Calculations on CuCaK$_2$F$_6$ [P4/mmm] with r2SCAN (remark: the magnetic order is undecided) yield a largest atomic magnetic moment of 0.80 μ_B, a saturation magnetisation μ_0M_s of 0.00 T and an energy of the lowest non-ferromagnetic order relative to the ferromagnetic state of -1 meV per magnetic atom.

Calculations on MgMnHF3 [Cc] with r2SCAN+U yield a largest atomic magnetic moment of 3.92 μ_B, a saturation magnetisation μ_0M_s of 0.00 T and an energy of the lowest non-ferromagnetic order relative to the ferromagnetic state of -26.6 meV per magnetic atom.

Calculations on MoAgF$_6$ [P4$_2$/mcm] with r2SCAN+U (remark: the magnetic order is undecided) yield a largest atomic magnetic moment of 0.54 μ_B, a saturation magnetisation μ_0M_s of 0.10 T and an energy of the lowest non-ferromagnetic order relative to the ferromagnetic state of 0.0 meV per magnetic atom.

Calculations on CoICl [Cc] with r2SCAN yield a largest atomic magnetic moment of 2.40 μ_B, a saturation magnetisation μ_0M_s of 0.00 T and an energy of the lowest non-ferromagnetic order relative to the ferromagnetic state of -40 meV per magnetic atom.

Calculations on Zr$_3$Sc$_3$C$_2$S$_4$ [P$\bar{6}$m2] with r2SCAN (remark: the magnetic order is undecided) yield a largest atomic magnetic moment of 0.34 μ_B, a saturation magnetisation μ_0M_s of 0.05 T, a Fermi-level spin polarization magnitude of 7 % and an energy of the lowest non-ferromagnetic order relative to the ferromagnetic state of 0.4 meV per magnetic atom.

Calculations on IrTlF$_8$ [P$\bar{1}$] with r2SCAN yield a largest atomic magnetic moment of 0.86 μ_B, a saturation magnetisation μ_0M_s of 0.00 T and an energy of the lowest non-ferromagnetic order relative to the ferromagnetic state of -2 meV per magnetic atom.

Measurements on CrFeCoO4 (spinel, Fd-3m) find a saturation moment per atom of 0.143 μB. Calculations on CrFeCoO$_4$ [Imma] with r2SCAN+U yield a largest atomic magnetic moment of 3.99 μ_B, a saturation magnetisation μ_0M_s of 0.31 T and an energy of the lowest non-ferromagnetic order relative to the ferromagnetic state of -75.1 meV per magnetic atom.

Calculations on Co2IrGa2 [P2/m] with LDA (remark: the magnetic order is undecided) yield a largest atomic magnetic moment of 1.46 μ_B, a saturation magnetisation μ_0M_s of 0.00 T, a Fermi-level spin polarization magnitude of 0.0 % and an energy of the lowest non-ferromagnetic order relative to the ferromagnetic state of -2 meV per magnetic atom.